DFT results

| compound | space group | system | theory | remark | result | measured |
|---|---|---|---|---|---|---|
| HfPt3Se5Te3 | P3m1 | neutral Pt vacancy (site 3 of 3), 36-atom cell, from the pure elements | HSE06+D3(BJ) | doubtful: it includes the strain energy of another functional's geometry | defect formation enthalpy ΔHf 3.62 eV | - |
| HfNb₆Mo₂ | - | (001) film, roughly 9 angstroms thick, using the ordered phase's crystallographic axes, outermost niobium atoms replaced by titanium | DFT-HSE06 | - | electronic density of states near the Fermi level (within about 0.2 eV) 0.734 states/eV per atom | - |
| orthorhombic Pd₄Te | Fdd2 | - | DFT-PBEsol | - | unit cell dimension a 9.613 Å; lattice parameter b 13.24 Å; cell length c 5.040 Å; crystallographic density Dx 11.46 g cm⁻³; avg. NN distance rNN 2.644 Å; minimum nearest-neighbour distance 2.643 Å | Pd4Te (primitive cubic): density = 11.4 g/cm³ (pycnometry) |
| hexagonal Ti₂NAs | P6₃/mmc | point defect V_As×, 32 atoms per supercell, pure elements as reference | r2SCAN+SOC | doubtful: it includes the strain energy of another functional's geometry | defect formation enthalpy ΔHf 2.49 eV | - |
| Ba₄Au₃ | - | (10-11) film, slab thickness of about 9 Å | DFT-HSE06 | - | vacuum work function 2.47 eV | - |
| tetragonal VW₈ (100) | I4/mmm | 9.4-Å-thick slab | DFT-PBEsol | - | surface energy σ 4.32 J m-2 | - |
| monoclinic CdSn₅Se₆ | C2/m | point defect V_Se× (site 1 of 2), 36 atoms per supercell, pure elements as reference | r2SCAN+rVV10 | - | defect formation enthalpy ΔHf 1.84 eV | - |
| trigonal Au₂AgInSb | P3m1 | point defect Ag_Sb×, periodic cell with 30 atoms | DFT-r2SCAN | - | electronic density of states near the Fermi level (within about 0.4 eV) 0.330 states/eV per atom | - |
| tetragonal BSi₂P (110) | I4̄2d | 8.8-Å-thick slab | SevenNet-l3i5 (machine-learned potential) | - | surface energy σ 1.30 J m-2 | - |
| monoclinic K₆Fe₂O₅ | Cm | - | r2SCAN+rVV10 | - | maximum site-projected spin moment 3.292 μ_B | - |
| hexagonal Nb₄GeC₂Sb | P6̄m2 | point defect Sbᵢ×, 32 atoms per supercell, pure elements as reference | DFT-PBEsol | doubtful | defect formation enthalpy ΔHf 3.79 eV | - |
| orthorhombic TiCoGeSi (100) | Pmn2₁ | 5.7-Å-thick slab | SevenNet-0 (machine-learned potential) | - | surface energy σ 1.15 J m-2 | - |
| rhombohedral PtFeO₂ (112̄0) | R3̄m | 4.2-Å-thick slab | DFT-PBEsol | doubtful | surface energy σ 1.48 J m-2 | - |
| hexagonal Mg₂Ge₃O₈ | P6₃mc | point defect Cu_Mg (4-fold site), 1 out of 4 | DFT-HSE06 | - | theoretical highest occupied to lowest unoccupied eigenvalue gap 2.791 eV; net magnetic moment of the simulation cell (spin only) 1 μ_B; maximum site-projected spin moment 0.811 μ_B | - |
| rhombohedral Zr₂Al₂Si₂C₅ | R3̄m | point defect V_Al×, periodic cell with 33 atoms | DFT-r2SCAN | - | electronic density of states near the Fermi level (within about 0.4 eV) 0.225 states/eV per atom | - |
| orthorhombic Zr₃AlO | Cmcm | - | DFT-HSE06 | - | electronic density of states near the Fermi level (within about 0.4 eV) 0.428 states/eV per atom | - |